crystal; system; functional; remark; result
SiI4 adsorbed on amorphous Al2O3 with 7.2 OH per nm²; coverage 0.90 per nm², intact; r2SCAN+rVV10; "not checked against measurements; one small patch, and a learned potential made the glass; the surface is metastable, as it has a lower form; at best metastable, as a reacted form is lower in r2SCAN+rVV10"; adsorption energy (negative if bound) -0.82 eV
F2 adsorbed on dried amorphous SiO2, with strained, exposed Si and 1.4 free OH per nm²; coverage 0.69 per nm², intact; rev-vdW-DF2//r2SCAN+rVV10; "the same calculation in r2SCAN+rVV10 missed its lab check; one small patch, and a learned potential made the glass; the surface is metastable, as it has a lower form; at best metastable, as a reacted form is lower in r2SCAN+rVV10"; adsorption energy (negative if bound) -0.21 eV
CO on oxygen-covered, Al-terminated θ-CuAl2(001) (O coverage 10.9 nm⁻²); slab area 1.46 × 10⁻¹⁴ cm² per cell; r2SCAN+rVV10//rev-vdW-DF2; "the same calculation in rev-vdW-DF2 missed its lab check on clean surfaces; the surface itself rearranges; the layer rearranges into a higher form than its reference, and a lower one may exist; an adsorbed state may be short-lived; the layer has a lower arrangement that the search missed; may include a further rebuilding of the surface"; "adsorption energy (negative if bound) -1.50 eV; change in adsorption energy from the clean surface (positive if weaker) -0.70 eV"
MeNHNH2 adsorbed on bare Cu(111); molecular adsorbate, areal density 1.14 nm⁻²; r2SCAN+rVV10; this method missed its lab check; adsorption energy (negative if bound) -1.13 eV
MoO2Br2 adsorbed on the Mo(110) surface precovered with 7.1 × 10^14 NH/cm²; slab area 1.12 × 10⁻¹⁴ cm² per cell; RPBE//rev-vdW-DF2; "the same calculation in rev-vdW-DF2 missed its lab check on clean surfaces; the layer rearranges into a higher form than its reference, and a lower one may exist; the layer has a lower arrangement that the search missed; the search may have missed a lower arrangement of the layer"; adsorption energy (negative if bound) -2.57 eV
SiHCl3 surface species on tetragonal MoSi2(110) with Mo and Si in the outermost layer; -; RPBE//rev-vdW-DF2; the same calculation in rev-vdW-DF2 missed its lab check; "adsorption energy (negative if bound) -0.67 eV; formation energy (against HCl(g), SiH4(g) and H2(g)) -2.81 eV"
adsorbed SiHCl3 on Si-terminated C54-TiSi2(111); -; optB88-vdW//rev-vdW-DF2; "the same calculation in rev-vdW-DF2 missed its lab check; an adsorbed state has a lower form, perhaps behind a barrier; a pose with a barely broken bond is lower; some starts fell apart, so it may be short-lived"; "adsorption energy (negative if bound) -0.48 eV; formation energy (against HCl(g), SiH4(g) and H2(g)) -2.97 eV"
Ru(CO)4 adsorbed on the Ru(0001) surface precovered with 3.9 × 10^14 H atoms/cm²; slab area 1.02 × 10⁻¹⁴ cm² per cell; optB88-vdW//rev-vdW-DF2; "the same calculation in rev-vdW-DF2 missed its lab check on clean surfaces; a ligand is bound by another atom than usual; an adsorbed state may be short-lived; the search may have missed a lower arrangement of the layer"; adsorption energy (negative if bound) -3.84 eV
CH2CO adsorbed on Ni(111); -; rev-vdW-DF2; this method missed its lab check; "adsorption energy (negative if bound) -1.40 eV; formation energy (against CH4(g), H2O(g) and H2(g)) 2.46 eV"
SiI3CH2CHCH2 on Si-terminated CoSi2(111); -; rev-vdW-DF2; this method missed its lab check; "adsorption energy (negative if bound) -0.94 eV; formation energy (against CH4(g), SiH4(g), HI(g) and H2(g)) -0.14 eV"
PF3 adsorbed on NiAl(110) exposing both Al and Ni atoms; -; optB88-vdW//rev-vdW-DF2; the same calculation in rev-vdW-DF2 missed its lab check; "adsorption energy (negative if bound) -1.01 eV; formation energy (against HF(g), PH3(g) and H2(g)) -2.55 eV"
Hf(NEt2)4 adsorbed on hydroxylated monoclinic ZrO2(-111), with 4.5 bridging OH per nm²; molecular adsorbate, areal density 0.56 nm⁻²; r2SCAN+rVV10; "not checked against measurements; at best metastable, as a reacted form is lower in r2SCAN+rVV10"; adsorption energy (negative if bound) -1.80 eV
CoCp(CO)2 adsorbed on Si(100)-(2×1), with one Cl on each dimer atom; molecular adsorbate, areal density 0.85 nm⁻²; HSE06-D3//r2SCAN+rVV10; not checked against measurements; adsorption energy (negative if bound) -0.45 eV
AlF2I adsorbed on CoAl(110) exposing both Al and Co atoms; -; r2SCAN+rVV10//rev-vdW-DF2; "the same calculation in rev-vdW-DF2 missed its lab check; a pose with a barely broken bond is lower; some starts fell apart, so it may be short-lived; the slab's lower magnetic state isn't used"; "adsorption energy (negative if bound) -2.08 eV; formation energy (against Al(s), HF(g), HI(g) and H2(g)) -5.55 eV"
EtCOOH adsorbed on bare TiN(100); molecular adsorbate, areal density 0.86 nm⁻²; rev-vdW-DF2; "the same calculation in r2SCAN+rVV10 missed its lab check; at best metastable, as a reacted form is lower in r2SCAN+rVV10"; adsorption energy (negative if bound) -1.07 eV
HCl on AlN(10-10) where each outermost Al holds one NH2 and each outermost N holds one H; molecular adsorbate, areal density 1.08 nm⁻²; rev-vdW-DF2//r2SCAN+rVV10; "not checked against measurements; at best metastable, as a reacted form is lower in r2SCAN+rVV10"; adsorption energy (negative if bound) -0.16 eV
EtOH adsorbed on fluorinated β-Ga2O3(010), with 2.9 terminal F and 8.7 bridging F per nm²; molecular adsorbate, areal density 0.73 nm⁻²; HSE06-D3//r2SCAN+rVV10; "not checked against measurements; the surface is metastable, as it has a lower form"; adsorption energy (negative if bound) -1.81 eV
AlEt3 adsorbed on bare InP(110); molecular adsorbate, areal density 0.68 nm⁻²; HSE06-D3//r2SCAN+rVV10; "the same calculation in r2SCAN+rVV10 missed its lab check; counts from the monomer, though the vapour can be largely dimers"; adsorption energy (negative if bound) -1.94 eV
RuCp2 adsorbed on bare amorphous InGaZnO4; coverage 0.86 per nm², intact; r2SCAN+rVV10; "not checked against measurements; one small patch, and a learned potential made the glass; a bond of the surface opens"; adsorption energy (negative if bound) -1.81 eV
clean monoclinic HfO2(001) substrate after O2 adsorption; molecular adsorbate, areal density 0.95 nm⁻²; r2SCAN+rVV10; "not checked against measurements; the surface is metastable, as it has a lower form"; adsorption energy (negative if bound) -0.32 eV
O2 on the bare GaN(10-10) surface; molecular adsorbate, areal density 1.01 nm⁻²; RPBE-D3//r2SCAN+rVV10; not checked against measurements; adsorption energy (negative if bound) -0.44 eV
iPr-dad adsorbed on Ni-terminated δ-Ni2Si(100) (axes b < a < c); iPr-dad: 1,4-diisopropyl-1,4-diazabutadiene; rev-vdW-DF2; this method missed its lab check; "adsorption energy (negative if bound) -2.68 eV; formation energy (against CH4(g), NH3(g) and H2(g)) 5.61 eV"
CpH on Ir(111); -; optB88-vdW//rev-vdW-DF2; the same calculation in rev-vdW-DF2 missed its lab check; "adsorption energy (negative if bound) -2.35 eV; formation energy (against CH4(g) and H2(g)) 3.62 eV"
C2H4 on clean Ge(100)-p(2×2) with buckled dimers; molecular adsorbate, areal density 0.78 nm⁻²; HSE06-D3//r2SCAN+rVV10; the same calculation in r2SCAN+rVV10 missed its lab check; adsorption energy (negative if bound) -1.44 eV